Calculations on trigonal InGa₂Al₃Sb₆ (P3m1) (+2% biaxial strain in the (11-20) plane, other dimensions held) with PET-MAD-S 1.6+D3(BJ) (machine-learned potential) yield a lowest optical phonon at the zone centre (negative if imaginary) of 27.79 cm⁻¹.